Computed values

1. SrRhPdP2 in I-4m2: r²SCAN reflectivity (450 nm) 39 %, reflectivity (550 nm) 44 %, reflectivity (633 nm) 47 %, reflectivity (650 nm) 49 %
2. Ni4Sr3Zn4 in I-43m: r²SCAN reflectivity (450 nm) 47 %, reflectivity (550 nm) 54 %, reflectivity (633 nm) 58 %, reflectivity (650 nm) 61 %
3. Ag2Ga4Al in R-3m: r²SCAN reflectivity (450 nm) 82 %, reflectivity (550 nm) 81 %, reflectivity (633 nm) 81 %, reflectivity (650 nm) 81 %
4. Ba2C2Rh in P-3m1: r²SCAN reflectivity (450 nm) 38 %, reflectivity (550 nm) 40 %, reflectivity (633 nm) 35 %, reflectivity (650 nm) 34 %
5. Ga4La2Pt3Ti in P-4m2: r²SCAN reflectivity (450 nm) 46 %, reflectivity (550 nm) 52 %, reflectivity (633 nm) 62 %, reflectivity (650 nm) 62 %
6. GaNi2Si in P4/mmm: r²SCAN reflectivity (450 nm) 47 %, reflectivity (550 nm) 54 %, reflectivity (633 nm) 55 %, reflectivity (650 nm) 55 %
7. C2IrLa in Amm2: r²SCAN reflectivity (450 nm) 40 %, reflectivity (550 nm) 43 %, reflectivity (633 nm) 47 %, reflectivity (650 nm) 47 %
8. AuPdPtZr in I-4m2: r²SCAN reflectivity (450 nm) 56 %, reflectivity (550 nm) 50 %, reflectivity (633 nm) 55 %, reflectivity (650 nm) 56 %
9. AuNb2Pt in I4/mmm: r²SCAN reflectivity (450 nm) 49 %, reflectivity (550 nm) 59 %, reflectivity (633 nm) 65 %, reflectivity (650 nm) 66 %
10. Ag3GaLa2Zn4 in P-4m2: r²SCAN reflectivity (450 nm) 55 %, reflectivity (550 nm) 60 %, reflectivity (633 nm) 63 %, reflectivity (650 nm) 64 %
11. Cu10YZn2 in Fmmm: r²SCAN reflectivity (450 nm) 59 %, reflectivity (550 nm) 63 %, reflectivity (633 nm) 76 %, reflectivity (650 nm) 77 %
12. hexagonal Cu3P: r²SCAN reflectivity (450 nm) 53 %, reflectivity (550 nm) 52 %, reflectivity (633 nm) 49 %, reflectivity (650 nm) 49 %
13. Ca2CuGe3 in Pmm2: r²SCAN reflectivity (450 nm) 48 %, reflectivity (550 nm) 44 %, reflectivity (633 nm) 39 %, reflectivity (650 nm) 38 %
14. CaGa2SrZn2 in P-3m1: r²SCAN reflectivity (450 nm) 45 %, reflectivity (550 nm) 63 %, reflectivity (633 nm) 63 %, reflectivity (650 nm) 62 %
15. LaNi2Y in Pmc2_1: r²SCAN reflectivity (450 nm) 55 %, reflectivity (550 nm) 55 %, reflectivity (633 nm) 55 %, reflectivity (650 nm) 55 %
16. In7Sr in Fm-3m: r²SCAN reflectivity (450 nm) 84 %, reflectivity (550 nm) 86 %, reflectivity (633 nm) 87 %, reflectivity (650 nm) 87 %
17. Sn3Y in Amm2: r²SCAN reflectivity (450 nm) 67 %, reflectivity (550 nm) 69 %, reflectivity (633 nm) 68 %, reflectivity (650 nm) 68 %
18. F3Zn in Pm-3m: r²SCAN reflectivity (450 nm) 80 %, reflectivity (550 nm) 84 %, reflectivity (633 nm) 71 %, reflectivity (650 nm) 70 %
19. Pd7Pt2 in P-31m: r²SCAN reflectivity (450 nm) 69 %, reflectivity (550 nm) 72 %, reflectivity (633 nm) 75 %, reflectivity (650 nm) 76 %
20. CuGa2LaPt2 in Cmmm: r²SCAN reflectivity (450 nm) 45 %, reflectivity (550 nm) 54 %, reflectivity (633 nm) 57 %, reflectivity (650 nm) 58 %
21. Ca3MgIn2 in P4/mmm: r²SCAN reflectivity (450 nm) 58 %, reflectivity (550 nm) 61 %, reflectivity (633 nm) 59 %, reflectivity (650 nm) 60 %
22. C2Cs2NaO6 in R-3m: r²SCAN reflectivity (450 nm) 5 %, reflectivity (550 nm) 2 %, reflectivity (633 nm) 6 %, reflectivity (650 nm) 8 %
23. Au2La8Ni in C2/m: r²SCAN reflectivity (450 nm) 62 %, reflectivity (550 nm) 66 %, reflectivity (633 nm) 66 %, reflectivity (650 nm) 66 %
24. AlAuCuZr in P-6m2: r²SCAN reflectivity (450 nm) 50 %, reflectivity (550 nm) 50 %, reflectivity (633 nm) 49 %, reflectivity (650 nm) 48 %